Computed values

When atomic H on the Si-terminated ZrSi2(021) surface (axes c < a < b, the most weakly bound atom of an adsorbed layer of 9.8 H atoms/nm² (6 per cell), with the others left on the surface, most stable site) is calculated with rev-vdW-DF2, the vibrational wavenumber of H in the frozen host (lowest of its three modes) is 463 1/cm, the frequency ν of the second stiffest of the three localized H modes with the host held fixed is 606 1/cm and the ν_max(H) (highest of 3 modes, fixed host) is 1993 1/cm.

When an additional H atom in a-Ta75Si25 (one cell, ground-state site, nearby Ta at 1.96, 1.96, 2.03 and 2.04 Å) is calculated with DFT (r2SCAN) (remark: a learned potential made the glass), the vibrational frequency ν_min of H (lowest of 3 modes, fixed host) is 1024 1/cm, the median of the three hydrogen vibration frequencies in the frozen-host approximation is 1193 1/cm and the hydrogen vibrational wavenumber in the fixed host (highest of three modes) is 1318 1/cm.

When an extra H atom in amorphous W36Si14N50 (in one cell, at the most stable site, with nearby atoms N 1.03, Si 2.23, W 2.63 Å away) is calculated with DFT (r2SCAN) (remark: a learned potential made the glass), the vibrational frequency ν_min of H (lowest of 3 modes, fixed host) is 737 1/cm, the median of the three hydrogen vibration frequencies in the frozen-host approximation is 1094 1/cm and the hydrogen vibrational wavenumber in the fixed host (highest of three modes) is 3281 1/cm.